Computed values

Compound & Space group & Functional & Calculated energy gap [eV] & observed \\
\hline
Cs3HSe & #59 & HSE06 hybrid DFT & 3.4 & - \\
YCo4In & F-43m & HSE06 hybrid DFT & 0.0 & - \\
Cu2Mn(PO4)2 & P1 & HSE06 hybrid DFT & 2.8 & - \\
Rb2NbBr4Cl2 & #139 & r²SCAN+rVV10 & 0.5 & - \\
Pb2HgNpO8 & #65 & HSE06 hybrid DFT & 1.6 & - \\
Na2SrZrCl8 & #10 & HSE06 hybrid DFT & 3.9 & - \\
Na2Pd(SeO3)2 & #12 & r2SCAN meta-GGA & 1.9 & - \\
Tl5CrSe4 & #12 & r²SCAN+rVV10 & 0.0 & - \\
MgPd4Sn & #12 & r2SCAN meta-GGA & 0.0 & - \\
TlMnIBr2 & P21/m & HSE06 hybrid DFT & 3.7 & - \\
Cs4RbK3Br8 & #166 & r²SCAN+rVV10 & 4.8 & - \\
LaAu4Zn9 & #140 & r2SCAN meta-GGA & 0.0 & - \\
GeS & #160 & r²SCAN+rVV10 & 0.5 & GeS (orthorhombic distorted rocksalt, Pnma): band gap 1.7 eV \\
CaMn2AsN & #63 & HSE06 hybrid DFT & 1.5 & - \\
K4TcO5 & I4 & HSE06 hybrid DFT & 2.3 & - \\
Sc4CI2Br3 & C2/m & r²SCAN+rVV10 & 0.0 & - \\